Q: What does HSE06 + spin-orbit coupling give for the interface of CdSeTe (68.75% Te) with CdMgTe (43.75% Cd), pseudomorphic on Cd₀.₄₃₇₅Mg₀.₅₆₂₅Te(001)?
A: The conduction-band edge of Cd₀.₄₃₇₅Mg₀.₅₆₂₅Te above that of CdSe₀.₃₁₂₅Te₀.₆₈₇₅ is 0.827 eV, the valence-band edge of CdSe₀.₃₁₂₅Te₀.₆₈₇₅ above that of Cd₀.₄₃₇₅Mg₀.₅₆₂₅Te is 0.265 eV, the calculated bandgap of CdSe₀.₃₁₂₅Te₀.₆₈₇₅ is 1.086 eV and the calculated bandgap of Cd₀.₄₃₇₅Mg₀.₅₆₂₅Te is 2.177 eV.

Q: What does r2SCAN+rVV10 give for P-3m1 PdTe2(0001) on Pnma YScO3(110)?
A: The shortest distance across the interface is 2.06 Å and the interface dipole is 1.57 eV.